Computed values

Within r²SCAN, CaRh2Si2 (space group I4/mmm, no. 139) is found to have a shear modulus of 84 GPa and a Young's modulus of 207 GPa.
a (1 1 0)-oriented LiGaSe2 surface (space group Pna2_1, no. 33) was studied in r2SCAN+rVV10, where its surface energy equals 0.57 J/m2.
Pt5Cu (space group C2/m, no. 12) was studied in r²SCAN (remark: 72% if the elements aren't told apart), where its share of the equilibrium shape on its main form of face equals 34 %.
La4Pt3Si (space group Pmm2, no. 25) was studied in r2SCAN+rVV10, where its magnetic moment equals 0.00 μB/atom.